Simulation summary

compound & functional & remark & reaction energy at infinite separation of the adsorbed species [eV] \\
\hline
cyclo[C(C(C)(CH$_{3}$))CCHC(CH$_{3}$)(O)CHCH]_ad + O_ad → cyclo[C(C(C)(CH$_{2}$))CCHC(CH$_{3}$)(O)CHCH]_ad + OH_ad on the (10$\bar{1}$1) surface of Ru & optB88-vdW//rev-vdW-DF2 & not checked against measurements & 0.48 \\